formula  space group  system  functional  result
Bi$_2$HfO$_4$S  Pc  -  r2SCAN+rVV10  total magnetic moment per atom 0.00 Bohr magnetons per atom
GaTeBr  Pnnm  (010) surface  r2SCAN+rVV10  specific surface energy 0.12 J m-2
TiNb$_2$C$_3$  C2/m  spin-orbit: if heavy  isotropic Eliashberg theory in r2SCAN  superconducting critical temperature T$_c$ (isotropic Migdal–Eliashberg, r2SCAN, with any spin–orbit coupling correction) 8.0 K
HgCd$_2$  P6$_3$/mmc  (21-30) surface  r2SCAN+rVV10  WF 4.18 eV